Computed values

- monoclinic (P21/c) ZrO2 with Ga on 3.12% of the cation sites and Ta on 3.12% of the cation sites, stress-free, one quasi-random Zr30GaTaO64 cell: HSE06 average clamped static dielectric constant 19.6, smallest principal value of ε_r^S (static) 16.6, intermediate principal value of the clamped static dielectric tensor 20.3, highest principal static relative permittivity at constant strain 22.0
- reaction Mo((CH3)3CN)2* → Mo(CH3C(CH2)(CH3)N)((CH3)3CN)* + H* on Si-terminated tetragonal MoSi2(112): rev-vdW-DF2 r(C···H) of the scissile bond in the transition structure 1.51 Å, magnitude of the imaginary frequency at the transition state in the rigid-slab approximation 1327 1/cm, net adsorbate charge at the transition state from Bader analysis -1.16 e, ΔE_ZPE‡ for the forward reaction -0.17 eV
- hexagonal La2O3, Ni-on-La substitution: r2SCAN Ni site-projected magnetic moment inside the PAW augmentation sphere, defect charge 0 0.81 μ_B, Ni site-projected magnetic moment inside the PAW augmentation sphere, defect charge -1 1.65 μ_B, Ni site-projected magnetic moment inside the PAW augmentation sphere, defect charge -2 0.93 μ_B
- isolated Mo(ads) on biaxially strained Ta(110) (ε = −1.5%, compressive): RPBE (remark: not checked against measurements) hopping barrier along the easiest diffusion direction 0.567 eV
- cubic TiN (Fm-3m, No. 225): r2SCAN (remark: not checked against measurements) area-normalised bulk conductance in the ballistic limit ([111] direction, 300 K) 1.32 ×10¹⁵ S/m²
- diamond-cubic Ge (Fd-3m), P migration by the interstitial mechanism, path: the lowest for long-range travel, charge +1: HSE06 (remark: a rival form or path lies close; the same calculation in r2SCAN missed its lab check) lowest eigenvalue of the saddle-point elastic dipole tensor relative to the orientation-averaged ground state (positive for lattice expansion) -9.5 eV, intermediate principal value of the saddle-point elastic dipole tensor relative to the orientation-averaged ground state (positive = expansive) 0.4 eV, highest principal value of the activation elastic dipole tensor (saddle point minus orientation-averaged ground state, positive for expansion) 5.6 eV
- zinc blende Al0.75Sc0.25N with Hf on 18.8% of the cation sites and compensating vacancies on 6.25% of the cation sites, stress-free, one quasi-random Al24Sc12Hf9N48 cell: r²SCAN+rVV10 effective coordination of Al atoms 4.0, average bond length of Al 1.908 Å, effective coordination of Sc atoms 4.1, average bond length of Sc 2.109 Å, effective coordination of Hf atoms 4.0, average bond length of Hf 2.047 Å
- α-cristobalite SiO2(101) with 2.4 OSiMe3 and 2.4 OH per nm², B atom (bonded to 3 F, and to O of the surface) of intact adsorbed BF3, coverage 0.61 per nm²: r²SCAN+rVV10 (remark: one of several forms of this termination) smallest bonded B–F distance 1.35 Å, distance from B to its farthest bonded F neighbor 1.37 Å, interatomic distance of the B-O bond (adsorbate to substrate) 1.70 Å, vertical distance above the highest heavy atom of the adsorbate-free surface -2.0 Å
- wurtzite AlN, Hf-on-Al substitution: DD-RSH-CAM (remark: spin-orbit coupling matters here, and is left out; less sure for a partly filled d or f shell; a lower state may be missing; this method missed its lab check) donor level (+/0) above E_v 5.57 eV, donor level (+/0) below E_c 0.83 eV
- elementary step CCHCHC* + * → CCHCC* + H* on W(110): r²SCAN+rVV10//rev-vdW-DF2 (remark: not checked against measurements) ΔE_rxn (species adsorbed separately) -0.11 eV
- Al-terminated θ-CuAl2(110) under a thin melt-quenched Si3N4 layer, layer of 47 atoms per nm², mean of 2 samples, cut with its top layer 1.35 Å above the next (Al) layer, termination variant 1, 163 Å² surface cell: r2SCAN (remark: a learned potential made the layer) average Al-N bonding distance, added atoms to substrate atoms 1.95 Å, average Al-Si bonding distance, added atoms to substrate atoms 2.63 Å
- tetragonal Rh2BaGe2 (I4/mmm, No. 139), r2SCAN lattice parameters and atomic positions: LAK ballistic conductance per unit area across the (001) plane 0.269 ×10¹⁵ S/m², ballistic conductance per unit area across the (100) plane 0.203 ×10¹⁵ S/m², ballistic conductance per unit area across the (110) plane 0.208 ×10¹⁵ S/m², ballistic conductance per unit area across the (101) plane 0.229 ×10¹⁵ S/m², ballistic conductance per unit area across the (111) plane 0.218 ×10¹⁵ S/m²
- aqueous equilibrium HP2O7³⁻ ⇌ P2O7⁴⁻ + H⁺, ligand, in any protonation state: pyrophosphate: r²SCAN-D4/SMD//B3LYP-D4 with no outer waters and a literature proton hydration energy (remark: the same calculation in ωB97M-V/SMD missed its lab check; the method's mean absolute error on like measurements is 3.4 log units) pK_a at 25 °C 15.7
- exit-channel complex of the protolysis Rh(CH2CHCH2)(CO)2(g) + CH3OH(g) → Rh(CH3O)(CO)2(g) + CH3CHCH2(g), spin-zero state: ωB97X-D3(BJ) hydrogen–carbon distance for the bond that the reaction forms 1.10 Å, bond order (Mayer) of the H–C bond formed on going from reactants to products 0.96
- gaseous SiF4, name: silicon tetrafluoride: ωB97X-D3(BJ) net atomic charge of silicon in the Hirshfeld scheme 0.69 e, partial charge per F atom (Hirshfeld) -0.17 e
- amorphous phase of In-Ga-Zn-O with 1:1:4 cation stoichiometry, O atom (bonded to 2 Ga and 1 Zn; 2.51 Å from the defect) at an O vacancy (charge +2; the missing O was bonded to 1 Ga and 3 Zn; nearest metals Zn at 1.8 Å, Zn at 2.3 Å, Zn at 2.3 Å, Ga at 2.3 Å and Ga at 3.2 Å): HSE06 on r²SCAN geometries (remark: such values missed their lab check; a learned potential made the glass; includes a lasting rearrangement of the glass) ¹⁷O QCC (C_Q) 5.94 MHz
- N at the (10-13)[1-210] symmetric tilt grain boundary in hcp Ru, interstitial, 2.25 solute atoms/nm²: r²SCAN + Landauer transport (remark: this method missed its lab check on pure metals' clean boundaries; may not be converged) solute contribution to the specific grain boundary resistance 0.072 fΩ m², AR 0.390 fΩ m², mean probability of electron backscattering at the interface 40.7 %, Landauer conductance per unit area 1.043 ×10¹⁵ S/m²
- pristine α-Al2O3(0001), C atom (in C4H12NSi; bonded to 2 H, N and C; one of 2 alike) of reacted SiH3(NEt2) (split into C4H12NSi (on Al and O) and H (on Al)), adsorption density 0.73 nm⁻²: HSE06 ΔSCF on r²SCAN+rVV10 geometries (remark: its lab check passed, but had no case like this; other products may be lower) C 1s binding energy (referenced to the vacuum level of the adsorbate-free surface, calibrated to one measured line) 291.10 eV
- P-substituted 4H-SiC (P63mc, 6.25% of Si atoms replaced, dopant density 3.0×10²¹ cm⁻³), neutral dopants periodically arranged on quasi-cubic sites (4 C neighbors, symmetry 3m), undoped lattice constants from r2SCAN, SOC omitted: TASK on r²SCAN geometries (remark: not checked against measurements; another form is close in energy, and other methods may prefer it) rms electron–defect scattering matrix element of the dopant multiplied by supercell volume Ω, for q = 1.18 Å⁻¹ at 0.00 eV from the conduction band edge 21 eV Å³
- clean NiAl(110), C atom (bonded to 3 F and C; one of 2 alike) of intact adsorbed hexafluoroacetylacetone (enol), adsorption density 1.08 nm⁻²: PBEsol ΔSCF on r²SCAN+rVV10 geometries (remark: its lab check passed, but had no case like this) binding energy of the C 1s photoemission line (zero at the Fermi level, calibrated using one measured line) 291.39 eV
- electron-impact cracking of H2NO gas to HNO⁺ + H + 2e⁻: CCSD(T)//ωB97X-D3(BJ) (remark: not checked against measurements) E_th (thermochemical, 0 K) 12.75 eV
- low-density non-crystalline InGaZnO4 (mass density 5.24 g/cm³), O atom (of those within 4 Å) whose 1s level changes most at an O vacancy (charge +2): r2SCAN (remark: such values missed their lab check; a learned potential made the glass; some sites aren't minima in HSE06; most sites include a lasting rearrangement of the glass) 32-site mean of the magnitude of C_Q = eQV_zz/h for O-17 4.43 MHz, minimum magnitude of the ¹⁷O quadrupolar coupling constant C_Q over 32 sites 1.90 MHz, max abs(C_Q) of ¹⁷O over 32 sites 7.07 MHz, standard deviation (1σ) of the magnitude of the ¹⁷O quadrupolar coupling constant C_Q over 32 sites 1.50 MHz, mean magnitude of the ¹⁷O quadrupolar coupling constant C_Q over the 3 sites coordinated by 1 Ga and 2 Zn 5.60 MHz, size of the quadrupole coupling C_Q of ¹⁷O (mean over the 3 sites where it's bonded to 2 In, 1 Ga and 1 Zn) 2.82 MHz
- O-vacancy defect near the interface of an amorphous SiO2 film on amorphous InGaZnO4 (model #2), distance to interface 1 = 5.2 Å, in a-InGaZnO4, nearest neighbors 1 × Ga, 1 × In, 2 × Zn: TASK (remark: one site in one model; a metastable level in HSE06; not converged with the cell's size; the same calculation in HSE06 missed its lab check) (+1/0) charge transition level above the VBM of amorphous InGaZnO4 1.25 eV
- Mo (Im-3m), step along [1-10] on the (110) surface, unreconstructed, one layer high, from the vicinal (3 3 -2) surface with terraces 4.7 Å wide, for the Mo atom with 13 neighbours within 3.25 Å: PBEsol displacement u_⊥ from the bulk lattice site (normal to the vicinal plane, positive outwards) 0.08 Å, mean bond strain with respect to the bulk crystal -0.9 %, occupied d-band center relative to the Fermi level -2.70 eV